Computed values

## H-passivated Si(111) surface with one H bonded to each top-layer Si, band of the antisymmetric Hf-N stretch of N bonded to two C and Hf (mixed with the rock of CH3 bonded to C; one mode per cell) at the reacting site after the step Si-H* + Hf(NEtMe)4 → Si-Hf(NEtMe)3* + HNEtMe, A_cell = 1.2 nm²
PBEsol results
remark: not checked against measurements; the product may have lower forms
IR intensity per cell with the field normal to the surface: 0.0 km/mol

## hydroxylated monoclinic HfO2(001), with 7.6 bridging OH per nm², band of the O-H stretch of hydrogen-bonded OH bonded to two Hf (the highest in wavenumber of 3 such; one mode per cell) at the reacting site before the step O-H* + (O)2HfCl2* → (O)3HfCl* + HCl (earlier: HfCl4 binds at O-H and loses Cl as HCl, then the grafted group loses Cl as HCl to another O-H; one surface proton had also moved), 1.1 nm² cell
r2SCAN+rVV10 results
remark: not checked against measurements
IR intensity per cell with the field normal to the surface: 2.7 km/mol

## pristine Ir(111) slab, band of the skeletal bend at C bonded to Co, Ir and O (mixed with the Ir-C stretch of C bonded to Co, Ir and O; skeletal bend at Co bonded to six C and three Ir; the highest in wavenumber of 3 such; one mode per cell) at the reacting site after the step CoCp(CO)2 → Co(C5H5)(CO)* + CO*, A_cell = 1.0 nm²
rev-vdW-DF2 results
remark: not checked against measurements; the product may have lower forms
IR intensity per cell with the field normal to the surface: 8.4 km/mol

## surface-hydroxylated α-Al2O3(0001) with bridge-bonded OH at an areal density of 15.3 nm⁻², band of the bend of OH bonded to two Al and Mo (one mode per cell) at the reacting site before the step O-H* + (O)2MoF4* → (O)3MoF3* + HF (earlier: MoF6 binds at O-H and loses F as HF, then the grafted group loses F as HF to another O-H), A_cell = 1.4 nm²
PBEsol results
remark: not checked against measurements; less sure, as it couples to atoms that were held; rough, from few k-points
sum of the two in-plane components of the infrared intensity per cell: 54 km/mol

## a-InGaZnO4 terminated by OH at an areal density of 6.9 nm⁻², band of the rock of CH3 bonded to C (mixed with the rock of CH2 bonded to C and N; the higher in wavenumber of 2 such; one mode per cell) at the reacting site before the step O-SiH2(NEt2)* + H2O → O-SiH2(OH)* + HNEt2 (earlier: SiH2(NEt2)2 binds at O-H and loses NEt2 as HNEt2), A_cell = 1.2 nm²
PBEsol results
remark: not checked against measurements; one small patch, and a learned potential made the glass; rough, from few k-points
sum of the two in-plane components of the infrared intensity per cell: 5.1 km/mol

## low-cristobalite SiO2(101) (single-silanol coverage: 4.9 nm⁻²), band of the bend of OH bonded to Si (mixed with the Si-O stretch of OH bonded to Si; motion of the slab's own bonds; the higher in wavenumber of 2 such; 4 modes per cell) at the reacting site before the step O-SiMe3* + AlCl3 → O-AlCl2* + SiMe3Cl (earlier: SiMe3(NMe2) binds at O-H and loses NMe2 as HNMe2), A_cell = 1.6 nm²
PBEsol results
remark: not checked against measurements; rough, from few k-points
sum of the two in-plane components of the infrared intensity per cell: 330 km/mol

## β-Si3N4(0001) with surface densities of 6.0 nm⁻² for NH2 and 6.0 nm⁻² for NH, band of the Si-N stretch of NH bonded to Ru and Si (one mode per cell) at the reacting site after the step N-H* + Ru(EtCp)(dmpd) → N-Ru(EtCp)* + Hdmpd (dmpd = 2,4-dimethylpentadienyl), A_cell = 1.5 nm²
PBEsol results
remark: not checked against measurements; the product may have lower forms; rough, from few k-points
sum of the two in-plane components of the infrared intensity per cell: 2.3 km/mol

## Ge(100)-(2×1) with 0.5 ML SH and 0.5 ML H (one of each on every dimer, SH all on one side of the row), band of the Ge-S stretch of S bonded to Ge and Hf (mixed with the Hf-S stretch of S bonded to Ge and Hf; one mode per cell) at the reacting site after the step S-H* + Hf(NMe2)4 → S-Hf(NMe2)3* + HNMe2, A_cell = 1.3 nm²
rev-vdW-DF2 results
remark: not checked against measurements; the product may have lower forms
IR intensity per cell with the field normal to the surface: 41 km/mol

## pristine Ru(0001) slab, band of the up-and-down vibration of H bonded to three Ru (one mode per cell) at the reacting site before the step Cl* + H* → HCl (earlier: HCl dissociates at a bond to H), A_cell = 1.0 nm²
r2SCAN+rVV10 results
remark: not checked against measurements
IR intensity per cell with the field normal to the surface: 0.3 km/mol

## bare Mo(110), band of the C-H stretch of CH3 bonded to Mo and Si (the lower in wavenumber of 2 such; 2 modes per cell) at the reacting site after the step SiMe3(NMe2) → SiMe3* + NMe2*, 1.1 nm² cell
r2SCAN+rVV10 results
remark: not checked against measurements; the product may have lower forms
IR intensity per cell with the field normal to the surface: 0.7 km/mol